Computed values

r²SCAN gives rhombohedral Br3CsGe a cost of alternating chains (X) in r2SCAN of 0.26 eV/Å², a cost of alternating along a chain (X) in r2SCAN of 6.4 eV/Å² and a least force constant against tilts in r2SCAN of 0.21 eV/Å² for each anion that moves.